- bixbyite In2O3 (Ia-3), Mo on In's site next to interstitial O, charge 0, spin 1/2, on the In site with 6 O at a mean 2.19 Å, about C1 symmetry, nucleus: O with 1 Mo at 1.80 Å and 2 In at 2.21 to 2.30 Å, part of the defect, 1.8 Å from the atom with the most spin: PBEsol on HSE06 geometries a$_{iso}$(¹⁷O) 0.60 MHz, anisotropic ¹⁷O hyperfine coupling constant b (A∥ = a + 2b) 2.67 MHz, ¹⁷O quadrupole coupling constant 3.28 MHz, local spin population from Voronoi analysis -0.010 electrons
- Si (silicon) (Fd-3m, no. 227), ordered B-for-Si substitution (1 per 32 Si sites), charge-neutral Si$_{31}$B cell with I-43m symmetry: r2SCAN (remark: good to about 1 Å³) volume change per B atom relative to the pure host -18.0 Å³
- 4H-silicon carbide, vanadium dopant on a Si site neighboring a S dopant on a C site, 4H polytype, charge +2, spin 1/2, on the quasi-cubic site of C and the quasi-cubic site of Si, about Cs symmetry, nucleus: C with 4 Si at 1.86 to 1.89 Å, 4.01 Å from the atom with the most spin, mean of 2 alike: HSE06 ¹³C hyperfine A-tensor eigenvalue closest to zero 5.57 MHz, ¹³C hyperfine principal value A$_2$ (intermediate in magnitude) 5.73 MHz, ¹³C hyperfine principal value A$_{zz}$ (largest in magnitude) 8.67 MHz, part of the ¹³C hyperfine constant a$_{iso}$ due to core-electron spin polarization -0.73 MHz
- clean GaN(10-10), Cl atom (bonded to Cl, and to Ga of the surface) of intact adsorbed Cl2, areal coverage of 1.01 per square nanometer: HSE06 ΔSCF on r²SCAN+rVV10 geometries (remark: not checked against measurements; at best metastable, as a reacted form is lower; less sure, as electrons probably drifted into a level that the hole pulls down) BE(Cl 2p3/2) − BE(Cl 2p3/2, Cl bonded to Cl in Cl$_2$ gas) -2.98 eV
- bare Rh(100) following nitrogen adsorption, 7.0 × 10¹⁴ cm⁻² N added, removal of one surface atom as Rh(g), 1.15 nm² surface cell: rev-vdW-DF2//r²SCAN+rVV10 (remark: not checked against measurements; an upper bound; its electronic state is in doubt; r2SCAN+rVV10's magnetism here may be an artefact) E$_{removal}$ (easiest site found, any ligands from the surface) 6.76 eV
- Al_Si + H near the 4H-SiC/SiO$_2$ interface (polar faces), 0.6 Å into the 4H-SiC from its (0001) silicon-face interface with SiO$_2$ (interface 1): HISS (remark: one site in one model; its depth differs with its charge; not checked against measurements) reaction energy ΔE for passivation with H$_2$ molecules as the atom reservoir (ΔE < 0 if exothermic, E$_F$ at midgap in 4H-SiC) -0.33 eV
- ordered Hf$_{0.5}$Zr$_{0.5}$O$_2$ (Pc, no. 7), vacancy-W pair (V$_{\mathrm{Hf}}$–W$_{\mathrm{Hf}}$), polar orthorhombic phase, Hf and Zr in alternate (001) planes, charge -3, spin 1/2, about C1 symmetry, nucleus: Zr with 7 O at 2.04 to 2.27 Å, 3.49 Å from the atom with the most spin: r²SCAN on HSE06 geometries local spin population from Voronoi analysis 0.005 electrons
- amorphous multicomponent oxide with In, Ga and Zn cations in a mole ratio of 3:2:1, O atom (bonded to 1 In and 2 Ga; 3.25 Å from the defect) at an O vacancy (charge 0; the missing O was bonded to 1 In and 2 Ga; nearest metals Ga at 1.5 Å, In at 1.9 Å, Ga at 2.2 Å, Ga at 3.4 Å and Ga at 3.5 Å): r2SCAN (remark: such values missed their lab check; a learned potential made the glass) NQCC C_Q for ¹⁷O 5.06 MHz, electric field gradient asymmetry parameter 0.47
- monoclinic ZrO2 (P21/c), Pb on Zr's site, charge -1, spin 1/2, about C1 symmetry, nucleus: O with 3 Zr at 2.13 to 2.23 Å and 1 Pb at 2.38 Å, 2.38 Å from the atom with the most spin: HSE06 (remark: this charge is never the stable one) ¹⁷O principal hyperfine coupling constant (smallest in magnitude) -22.5 MHz, intermediate-magnitude principal value of the ¹⁷O hyperfine tensor -22.5 MHz, ¹⁷O A-tensor eigenvalue of largest magnitude -55.0 MHz, core-polarization contribution to the ¹⁷O isotropic hyperfine coupling constant 8.71 MHz
- clean Al(111) single-crystal surface, ordered monolayer of the alcohol C12H26O (R-OH → RO* + ½ H2, R = dodecyl), coverage 3.63 molecules nm⁻², 1 per surface cell: rev-vdW-DF2 (remark: this kind of calculation missed its lab check; such changes were mostly too negative; a thicker slab binds a little more weakly) overlayer-induced change in work function ΔW -1.38 eV
- Ti_Si in the vicinity of the Si$_4$O$_5$N$_2$/Si(001) interface, a-Si$_4$O$_5$N$_2$ side, 1.5 Å from interface 2, local coordination 1 N + 3 O: HSE06 (remark: one site in one model; one charge is only metastable; this method missed its lab check) vertical (Franck–Condon) transition level from charge state -1 to 0, above E$_V$ of Si 0.87 eV, structural relaxation energy after vertical charging, q = -1 to q = 0 1.05 eV, ΔQ = (Σ m$_i$ ΔR_i²)^½ between charge states 0 and -1 3.2 amu^½ Å
- Si$_{0.5}$Ge$_{0.5}$(100)-(2×1) with one H on each dimer atom, then O added at 3.3 per nm², recoil ejection of SiO from the surface, whole SiO group kicked away from the surface along its normal, ligands shared with neighbours included, 3 Si-Ge and 1 O-Si surface bonds, Si 3.54 Å below the topmost atom, 1.22 nm² slab cell at 0 K: r2SCAN (remark: not checked against measurements) energy cost of removing a neutral SiO group with both fragment and surface held rigid 7.76 eV
- (O$_2$)_i in amorphous In–Ga–Zn–O (In:Ga:Zn = 2:1:3), averaged over sites neighbouring voids: r2SCAN (remark: a learned potential made the glass; not checked against measurements, and a related check on crystals missed) U_eff -0.01 eV
- rutile tin dioxide, vanadium dopant on a Sn site, total magnetization (μB): 0 for q = +1, 1 for q = 0: HSE06 ΔQ in the one-dimensional configuration coordinate diagram (+1/0) 2.72 amu^½ Å, largest single-atom relaxation between charge states +1 and 0 0.14 Å
- β-Si$_3$N$_4$(0001) surface terminated with 6.0 NH$_2$ and 6.0 NH per nm², band of the antisymmetric C-H stretch of CH2 bonded to two C (mixed with the antisymmetric C-H stretch of CH3 bonded to C; one mode per cell) at the reacting site after the step N-H* + Si(nPr)(OMe)3 → N-Si(nPr)(OMe)2* + MeOH, cell area 1.5 nm²: PBEsol (remark: not checked against measurements; the product may have lower forms; rough, from few k-points) infrared intensity per cell, sum of the two in-plane polarizations 1.7 km/mol
- reaction Ru(tmm)(CO)3* → Ru(CO)3* + tmm* on Ru(10-15) precovered with 8.9 CO per nm², 1.69 nm² cell, tmm: trimethylenemethane: harmonic transition-state theory on rev-vdW-DF2 (remark: this method missed its lab check on clean surfaces' barriers; the saddle has no imaginary mode on a rigid slab; may be too fast, as any rise to the separated fragments isn't counted) log10 of the probability of reaction per impinging gas molecule at 300 °C, provided the layer does not block it 0.0
- a rearranged form of bare C54-TiSi2(001), after adsorbing 15.3 O per nm², 1.57 nm² cell: r²SCAN+rVV10 (remark: a rebuilt layer, which a real surface needn't reach; from a provisional projection) mean pre-modification ICOHP of the unbroken back bonds to Ti for a lifted surface Si atom that binds 4 added O -1.65 eV, ICOHP on the modified surface averaged over the intact backbonds to Ti neighbors of a raised surface Si bearing 4 added O -0.31 eV
- interstitial Cl in amorphous In-Ga oxide (In:Ga = 1:5), at a site where it rests at charge -1 as a chloride ion, with Cl bonded to Ga at 2.51 Å, Fermi level at the conduction band minimum, against ½Cl2: HSE06 (relaxed in HSE06) (remark: a learned potential made the glass; not checked against measurements; one site in one model) defect formation energy, q = -1 -1.61 eV
- clean In$_{0.5}$Ga$_{0.5}$As(110), surface Ga atom (bonded to 3 As, and to Cl of the adsorbate; 0.4 Å below the adsorbate-free surface's top heavy atom) beside reacted SiCl4 (split into Cl3Si (on As) and Cl (on Ga)), areal coverage of 0.69 per square nanometer: PBEsol ΔSCF on r²SCAN+rVV10 geometries (remark: its lab check passed, but had no case like this; the alloy is an ordered stand-in; its calibration, in a metal, may not carry over; other products may be lower) BE(Ga 2p3/2) relative to E$_{vac}$ of the surface prior to adsorption (single-line experimental calibration) 1121.75 eV
- amorphous HfAl2O5, reaction Al-O + H2 → Al-H + H-O of one molecule with one Al-O bond, at one 1.66 Å bond picked for a low transition state, with the attacked Al bonded to 4 O, and the leaving O to 2 Al at an angle of 139° to the bond: r²SCAN+rVV10 (remark: not checked against measurements; a learned potential made the glass; other bonds change too; the search is unsure in glasses with a metal) initial-state energy (molecule next to the bond) referenced to the free gas and the bare glass 0.52 eV
- otherwise clean InAs(001)-β2(2×4) surface, reaction AsH2C(CH3)3(g) + Cl* → AsHC(CH3)3* + HCl(g) (exchange with a surface group; the molecule's H atom bonds to the surface group's Cl atom, and the rest of the molecule stays on the surface) at a surface In atom at the trench's edge, H on an adjacent As, 2.96 nm² surface cell: transition-state theory on rev-vdW-DF2//r²SCAN+rVV10 (remark: not checked against measurements; a lower path may exist; the products lie above the transition state; the saddle may be that of another motion) log10 of the rate constant in s⁻¹ from the adsorbed state at 400 °C 5.0, log10 of the rate constant in s⁻¹ from the adsorbed state at 550 °C 6.6, log10 of the rate constant in s⁻¹ from the adsorbed state at 700 °C 7.7
- α-Al2O3 (R-3c), interstitial Fe, charge +2: PBEsol (partly with r²SCAN force constants) + T-matrix (remark: not checked against measurements; the defect's scattering is probably a little low; a charged defect's resonance can depend on the cell's size) lowest resonance frequency of phonon scattering from scattering phase shifts, sharp and broad resonances alike 7.1 THz
- loss of one F atom from adsorbed SiF$_4$ to the surface, forming SiF$_3$* and F*, on Si-terminated Mo$_5$Si$_3$(110): RPBE//rev-vdW-DF2 forward barrier E$_a$,fwd, referenced to the adsorbed reactant 1.07 eV, transition-state level on the energy profile, with the gas-phase reactant as zero 1.17 eV
- monoclinic hafnia (P2$_1$/c, no. 14), Zr-Mg pair (Zr$_{\mathrm{Hf}}$–Mg$_{\mathrm{Hf}}$), charge -1, spin 1/2, about C1 symmetry, nucleus: Hf with 7 O at 2.04 to 2.23 Å, 2.23 Å from the atom with the most spin: HSE06 (remark: this charge is never the stable one; the isotropic part lacks core polarization) Hf-177 isotropic HFCC -16.0 MHz, axial part (A∥ − A$_{iso}$)/2 of the ¹⁷⁷Hf hyperfine tensor -0.73 MHz
- gas-phase protolysis Ir(CH2CHCHCH2)Cp + HCOOH → Ir(CH2CHCHCH2)(HCOO) + CpH: transition-state theory with Eckart tunneling on ωB97M-V//ωB97X-D3(BJ) (remark: this method missed its lab check on rates) log10 P$_{rxn}$ (per collision, T = 100 °C, high-pressure limit) -25.1, log10 P$_{rxn}$ (per collision, T = 200 °C, high-pressure limit) -21.0, log10 P$_{rxn}$ (per collision, T = 300 °C, high-pressure limit) -18.2, log10 P$_{rxn}$ (per collision, T = 400 °C, high-pressure limit) -16.3
- fivefold-coordinated site on GaF$_3$(01-12), reaction Ga(acnac)2* + F* → Ga vacancy + GaF(acnac)2(g) (acnac = 4-iminopent-2-en-2-olate) at a top Ga atom (originally bonded to 5 F), 2.01 nm² surface cell: ωB97M-V//r²SCAN+rVV10 (remark: not checked against measurements; a state may be metastable) E$_{des}$ of the etch product 4.57 eV
- a-SiCN:H with 21 at.% H (modeled as Si$_{46}$N$_{32}$C$_{26}$H$_{28}$), reaction Si-H + HCl → Si-Cl + H2 of one molecule with one Si-H bond, at one 1.5 Å bond picked as typical, with the attacked Si bonded to H at 1.50, C at 1.82, C at 1.84 and C at 1.88 Å, and the leaving H to 1 Si, in the product: r²SCAN+rVV10 (remark: the glass is a bond-switching model) atoms-in-molecules (AIM) charge on the Si undergoing attack 2.80 e, QTAIM charge of the molecule's Cl atom -0.78 e
- a-GaZnO (Ga:Zn = 2:1), O atom (bonded to 3 Ga; 2.84 Å from the defect) at an O vacancy holding two H (charge 0; as two H on metals; the missing O was bonded to 3 Ga; nearest metals Ga at 1.8 Å, Ga at 2.1 Å, Ga at 2.2 Å, Zn at 3.4 Å and Ga at 3.5 Å): r2SCAN (remark: not checked against measurements; a learned potential made the glass; with the core hole its sign may differ) O 1s binding energy shift without final-state effects, relative to the O average in the defect-free film 0.01 eV, initial-state O 1s core-level shift (CLS) from the same atom's binding energy in the pristine structure -0.36 eV
- amorphous In-Ga oxide (In:Ga = 3:1), O atom (bonded to 4 In; 2.75 Å from the defect) at an O vacancy with one H 2.3 Å away (charge -1; as H on metal; the missing O was bonded to 3 In; the metals nearest to the vacant site are In at 1.3 Å, In at 2.0 Å, In at 2.5 Å, In at 3.7 Å and In at 3.8 Å): LAK on r²SCAN geometries (remark: such values missed their lab check; a learned potential made the glass; the structure isn't a minimum in HSE06; it may ionize in a larger cell; metals trap two of the electrons, and in HSE06 such forms are almost never as stable as charge +1) NQCC C_Q for ¹⁷O -1.46 MHz
- α-cristobalite SiO$_2$(101) surface with 4.9 single silanol groups per nm², band of the Si-O stretch of O bonded to In and Si (one mode per cell) at the reacting site after the step In-O-H* + HfCl4 → In-O-HfCl3* + HCl (earlier: InMe3 binds at O-H and loses Me as CH4, then H2O replaces the grafted group's Me with OH, releasing CH4 (twice)), cell area 1.6 nm²: rev-vdW-DF2 (remark: the product may have lower forms) d$_{avg}$ of the bonds involved in the stretching mode 1.604 Å
- thermal Ni$_2$Si ALD with the precursor Ni(PF$_3$)$_4$ followed by the co-reactant SiH$_3$CH$_3$ on nickel-terminated δ-phase Ni$_2$Si(100) (lattice constants b < a < c), doses: 10 Pa for 2 s then 100 Pa for 10 s, with 5 s purges: a mean-field microkinetic model on r²SCAN+rVV10//rev-vdW-DF2 (worse than guessing on published processes) (remark: this model missed its lab check; growth from the precursor alone may be false; saturation is unsure, as dense layers rebuild the surface; unlimited, CVD-like growth from an endless supply of gas, off the film's composition) net Ni loading per cycle at T = 100 °C 1.1 atoms/nm², net Si loading per cycle at T = 100 °C 2.1 atoms/nm²
- amorphous multicomponent oxide with In, Ga and Zn cations in a mole ratio of 1:3:6, O atom (bonded to 1 Ga and 2 Zn; 2.46 Å from the defect) at interstitial H (charge -1; as H on metal; nearest metals Zn at 1.6 Å, Zn at 1.8 Å, Ga at 2.5 Å, Zn at 3.1 Å and In at 3.2 Å): LAK on r²SCAN geometries (remark: such values missed their lab check; a learned potential made the glass; usually not the lowest form at this charge) NQCC C_Q for ¹⁷O -3.61 MHz